Simulation summary

Within HSE06 on r²SCAN+rVV10 geometries, an α-In2Se3-type monolayer of Ga2Se3 (relaxed from a polar start, fourfold metal below and sixfold above) (remark: not checked against measurements) is found to have a computed band gap of 1.9 eV. Within ωB97X-D3(BJ), gaseous C2F5COF⁺ (doublet, cation of: pentafluoropropionyl fluoride) is found to have a highest Hirshfeld spin population on one F atom of 0.08, a lowest Hirshfeld spin population on one C atom of 0.05, a highest Hirshfeld spin population on one C atom of 0.18 and a Hirshfeld spin population on the O atom of 0.34. The reaction H(g) + Cl* → HCl(g) (abstraction by a radical) at a surface Ge atom next to Si on (2×1) phase of Cl-covered Si(001) (lateral cell area of 2.36 nm²) was studied in r²SCAN+rVV10 (remark: not checked against measurements), where its adsorption energy before reaction (negative if bound) equals -0.07 eV, its reaction energy (from the separated reactants to the separated products) equals -0.89 eV, its reaction energy (from the separated reactants to the adsorbed products, before desorption) equals -1.02 eV and its desorption energy of the gaseous product equals 0.13 eV. an O vacancy with added H near the interface of HfO2/SiO2 on Si0.75Ge0.25(001) strained to Si (0.1 Å deep in amorphous SiO<sub>2</sub>, taking interface 1, its contact with the top (001) face of Si<sub>0.75</sub>Ge<sub>0.25</sub>, as the origin) was studied in HSE06 (remark: one site in one model), where its net spin moment (charge state 0) equals 1 μB, its length of the H atom's shortest bond, to Si (charge state 0) equals 1.497 Å, its intrinsic atomic orbital (IAO) charge of the H atom (charge state 0) equals -0.15 e and its largest Hirshfeld spin of one atom, on Si (charge state 0) equals 0.48 μB.